HSE06 predicts that a Sn-on-S substitution in triclinic Ge4Se3S (P-1) (alloy with an ordered atomic arrangement) has a Sn–Ge nearest-neighbour bond length for charge -1 of 2.69 Å, a Δr(Sn) from the lattice site, q = -1 of 0.21 Å, a Sn–Ge nearest-neighbour bond length for charge -2 of 2.67 Å and a Δr(Sn) from the lattice site, q = -2 of 0.15 Å.